Simulation summary

formula & symmetry & system & theory & E$_{form}$ [eV per atom] \\
\hline
monoclinic O$_{6}$Rh$_{3}$Y & C2/m & - & DFT-r2SCAN & -1.61 \\
orthorhombic Cs$_{2}$HfO$_{3}$ & Cmce & - & DFT-r2SCAN & -2.62 \\
monoclinic P$_{28}$S$_{5}$ & Pc & - & r²SCAN+rVV10 & -0.01 \\
tetragonal GaNiPt$_{2}$ & I4/mmm & - & DFT-r2SCAN & -0.45 \\
orthorhombic AsGe$_{8}$Sb$_{3}$Te$_{4}$Zr$_{8}$ & Cmm2 & - & DFT-r2SCAN & -0.78 \\
orthorhombic As$_{3}$CsSi$_{21}$ & Cmmm & no spin & DFT-r2SCAN & -0.07 \\
hexagonal Be$_{3}$MgTe$_{4}$ & P6$_{3}$mc & - & r²SCAN+rVV10 & -0.55 \\
Cs2Lu4MgTe8 & Pmma & - & r²SCAN+rVV10 & -1.47 \\
orthorhombic Hf$_{6}$N$_{2}$Po & P2$_{1}$2$_{1}$2 & - & DFT-r2SCAN & -1.03 \\
rhombohedral Se$_{14}$Ta$_{10}$Te$_{5}$ & R3 & - & r²SCAN+rVV10 & -0.79 \\
trigonal Ca$_{2}$Li$_{2}$Sn$_{2}$Te$_{5}$ & P-3m1 & - & DFT-r2SCAN & -1.10 \\
Ba2IrNbO6 & Fm-3m & - & DFT-HSE06 & -2.46 \\